Compound, Space group, Case, Theory, Remark, VBM depth below vacuum [eV]
Br1 Cs1 F1(110), #139, film thickness 6.1 Å, LDA, -, 5.7
ordered Hf0.5Ti0.5SSe, #8, "isolated sheet, 1-layer-thick film", PBE+D3(BJ), -, 5.5
Bi1 Sb3 Se1 Te5, -, isolated sheet, HSE06@PBE, -, 5.1
CaCdS2O8, Amm2, "(010) surface, 6.9 Å film", vdW-DF2, -, 7.8
tetradymite-type Sb2SeTe2, -, "isolated sheet, 1-layer-thick film", HSE03, -, 5.1
ordered InTe0.5Se0.5, #160, "isolated sheet, 1-layer-thick film", rev-vdW-DF2, doubtful, 5.4
S1 Se1 Sn1, #12, "isolated sheet, N = 2 layers", TPSS, -, 6.2
Bi1 Br1 Cd1 S2(010), #12, film thickness 6.0 Å, HSE06@PBE, -, 6.3